Within DFT-LDA, TaLiNa2S4 (space group P-42m) is found to have a calculated band gap of 3.04 eV.
Within r²SCAN0, Mo2CaO4 (space group I4_1/amd) is found to have a calculated band gap of 3.77 eV.
Within HISS, RaLi2GeSe4 (space group I-42m) is found to have a calculated band gap of 2.80 eV.
Within HSE06 hybrid DFT, Cu2La2Mg2Si3Ge (space group C2) is found to have a calculated band gap of 0.00 eV.
ordered SnSe0.6Te0.4 (space group Immm) was studied in DFT (PBEsol), where its calculated band gap equals 0.00 eV.
Within DFT-LDA, ZnBa2O2Cl2 (space group C2/m) is found to have a calculated band gap of 4.05 eV.
ScBaP (space group P4/nmm) was studied in HSE06 hybrid DFT, where its calculated band gap equals 0.00 eV.
SnAg2CuAu2 (space group R3m) was studied in HSE06 hybrid DFT, where its calculated band gap equals 0.00 eV.
Al2PAs (space group P21/m) was studied in evGW0@r²SCAN, where its calculated band gap equals 0.97 eV.
Zn3MgCsAs3 (space group Pmm2) (on the lattice of CsCdZn3As3) was studied in r²SCAN0, where its calculated band gap equals 1.91 eV.
Pb4Se3Te (space group Pmmm) was studied in TASK, where its calculated band gap equals 1.15 eV.
Within HSE06 hybrid DFT, B2NP (space group I-42d) (-2% uniaxial strain along [100]) is found to have a calculated band gap of 3.06 eV.
InYO2S (space group P4mm) was studied in optB88-vdW, where its calculated band gap equals 1.74 eV.
Al2BP3 (space group Imm2) (+0.75% biaxial strain in the (001) plane) was studied in r2SCAN meta-GGA, where its calculated band gap equals 1.18 eV.
NbTaSr2F14 (space group Pm) (+0.75% biaxial strain in the (001) plane) was studied in HSE06 hybrid DFT, where its calculated band gap equals 6.94 eV.
Within DD-r²SCANH, Sr2NF (space group Fd-3m) is found to have a calculated band gap of 3.19 eV.
ilmenite-type MnNaCl3 (-1.5% biaxial strain in the (11-20) plane) was studied in PBEsol+DMFT, where its calculated band gap equals 5.38 eV.
Al6P3AsSb2 (space group P3m1) was studied in LC-ωPBE, where its calculated band gap equals 5.24 eV.
Within GW (G0W0@r²SCAN), PbCsBr3 (space group R-3c) (-3% biaxial strain in the (0001) plane) is found to have a calculated band gap of 3.18 eV.
ordered PtSi0.25Ge0.75 (space group Pmm2) (on the lattice of Sn4SiGe3) was studied in HSE06 hybrid DFT, where its calculated band gap equals 0.00 eV.
TiBaN2 (space group I-42d) was studied in RS-DDH, where its calculated band gap equals 2.81 eV.
Within DFT-LDA, ZnKRbO2 (space group I4mm) is found to have a calculated band gap of 1.99 eV.
Within HSE06 hybrid DFT, Al2In2P3Sb (space group Amm2) is found to have a calculated band gap of 1.28 eV.
GaAgGeSe4 (space group I-4) (+1.2% uniaxial strain along [100]) was studied in HSE06 hybrid DFT, where its calculated band gap equals 2.16 eV. In the lab, unstrained GaAgGeSe4 (tetragonal) shows a band gap of 2.27 eV.